DFT results

formula & symmetry & system & method & ionization potential (IP) [eV] \\
\hline
monoclinic Hg5CdS6 (010) surface & Cm & - & r2SCAN & 5.91 \\
orthorhombic K2GeTe4 (101) surface & Pnma & - & r2SCAN & 4.36 \\
orthorhombic MgB2C2 (010) surface & Pnnm & - & r2SCAN & 2.51 \\
orthorhombic ordered Mg0.5Zn0.5B12C2 (100) surface & Imm2 & - & r2SCAN & 4.55 \\
orthorhombic Zn2BeSe3 (010) surface & Imm2 & - & r2SCAN+rVV10 & 6.05 \\
tetragonal IrTaO4 (110) surface & P-42_1m & - & r2SCAN & 5.79 \\
Sr3As4 & Fdd2 & (010) surface & r2SCAN+rVV10 & 3.53 \\
monoclinic ordered CuBTe0.5Se1.5 (100) surface & P2_1 & - & r2SCAN & 4.99 \\
orthorhombic Nb2VO4 (010) surface & Pnnm & - & r2SCAN+U & 2.75 \\
tetragonal Mg2HgTe3 (001) surface & I-4m2 & - & r2SCAN+rVV10 & 5.73 \\
orthorhombic Tl2Ca2O5 (130) surface & Cmc2_1 & - & r2SCAN & 4.85 \\
BaRu3O6 & Cmcm & (001) surface & r2SCAN & 1.13 \\
tetragonal NaCu5V2S8 (001) surface & P-42m & - & r2SCAN & 4.07 \\
orthorhombic CsGaOCl2 (010) surface & Pbcm & - & r2SCAN & 6.64 \\
Ni2MnCl6 & P-3m1 & (0001) surface & r2SCAN+U+rVV10 & 7.13 \\
orthorhombic Cd2GaSbS2 (100) surface & Cmc2_1 & - & r2SCAN+rVV10 & 5.32 \\